Calculated properties

TaHI₆ (#2) by r²SCAN+rVV10 → field gradient Vzz (Ta) 21.9 ×10²¹ V/m², field gradient's asymmetry (Ta) 0.08, quadrupole coupling size (Ta) 1681 MHz, highest NQR line (Ta) 360 MHz, field gradient Vzz (H) 0.48 ×10²¹ V/m², field gradient's asymmetry (H) 0.18
zinc(II) sulfide (ZnS) (#156) by GW (G₀W₀@r²SCAN) → calculated band gap 3.70 eV; vs experiment: ZnS (zincblende, F-43m): band gap 3.54 eV (300 K, direct)
Ta2VRu5 (Pbam) by r2SCAN → mean Bader basin volume (Ta) 12.4 Å³, mean Bader basin volume (V) 9.1 Å³, mean Bader basin volume (Ru) 16.6 Å³
CaLa2Se4 (P2/m) by r²SCAN+rVV10 shifted to the HSE06 gap → calculated onset above band gap 0.63 eV, onset of direct absorption at 10 per μm 3.02 eV, direct absorption at 589 nm 0.074 per μm, efficiency of an ideal solar cell 0.5 μm thick by direct absorption 10.0 %